Simulation summary

Q: What does r2SCAN+SOC give for holes in VO(AsO4) in Pnma?
A: The maximum PF/τ at 300 K is 13 ×10¹⁰ W/(m K² s), the maximum PF/τ at 600 K is 23 ×10¹⁰ W/(m K² s) and the maximum PF/τ at 900 K is 28 ×10¹⁰ W/(m K² s).

Q: What does r2SCAN+SOC give for electrons in ZnO in P6$_3$mc?
A: The maximum PF/τ at 300 K is 1.7 ×10¹⁰ W/(m K² s), the maximum PF/τ at 600 K is 4.8 ×10¹⁰ W/(m K² s) and the maximum PF/τ at 900 K is 8.6 ×10¹⁰ W/(m K² s).